{"formula": "zinc metaborate (ZnB2O4)", "sg": "No. 15", "case": "(110)-oriented surface, O termination above B, from the bulk band edges", "xc": "r²SCAN", "electron affinity [eV]": 2.59}
{"formula": "Ge2SeS(012)", "sg": "No. 26", "case": "S termination above Se and Ge, from the bulk band edges", "xc": "HSE", "electron affinity [eV]": 4.04}
{"formula": "α-thorium diphosphate(210)", "case": "half a plane of ThO termination above O, from the bulk band edges", "xc": "HSE", "electron affinity [eV]": 1.28}
{"formula": "stannite-type copper iron tin selenide(110)", "case": "half a plane of Se termination above 2 Cu, from the bulk band edges", "xc": "HSE", "electron affinity [eV]": 4.75}
{"formula": "Ba2Cu2CoO2S2(001)", "sg": "No. 139", "case": "half a plane of Cu termination above S, from the bulk band edges", "xc": "HSE", "electron affinity [eV]": 3.19}
{"formula": "Ti2Ni2GaSb(112)", "sg": "No. 122", "case": "Ti termination above Ti and 2 Ni, from the bulk band edges", "xc": "HSE", "electron affinity [eV]": 3.31}
{"formula": "Be2PN3(010)", "sg": "No. 36", "case": "Be2PN3 termination above Be2PN3, from the bulk band edges", "xc": "HSE", "electron affinity [eV]": 1.06}
{"formula": "MgNi4O8(10-11)", "sg": "No. 166", "case": "O termination above O and MgNi2, from the bulk band edges", "xc": "HSE", "electron affinity [eV]": 5.26}
{"formula": "strontium scandate (SrSc2O4)", "sg": "No. 63", "case": "(001)-oriented surface, O termination above Sc, from the bulk band edges", "xc": "r²SCAN", "electron affinity [eV]": 2.75}
{"formula": "Li2TaNbO6", "sg": "R3", "case": "(10-10) surface, ending in 2 O over Li2TaNbO2, from the bulk band edges", "xc": "r²SCAN", "electron affinity [eV]": 3.42}
{"formula": "Mg2PN3", "sg": "Cmc21", "case": "(010) surface, ending in N over Mg2P, from the bulk band edges", "xc": "HSE", "electron affinity [eV]": 0.38}
{"formula": "ferroelectric strontium bismuth tantalum oxide(110)", "case": "O termination above BiO and TaO, from the bulk band edges", "xc": "r²SCAN", "electron affinity [eV]": 3.93, "expt.": "SrBi2Ta2O9 (Cmc21): electron affinity = 3.4 eV (film, XPS)"}